Simulation summary

Crystal  Space group  Case  Method  Bulk modulus B [GPa]  expt.
NaLiMn2O4  P2  -  SevenNet-0+D3(BJ) (machine-learned potential)  99  -
ordered SnSe0.5S1.5  R-3m  -  WC  38  -
Si7C  P-43m  -  GFN1-xTB (tight binding)  106  -
NbC  P-6m2  on the lattice of NbN  PET-OMAD-S (machine-learned potential)  335  unstrained NbC (Fm-3m): bulk modulus = 320 GPa (298 K, isothermal)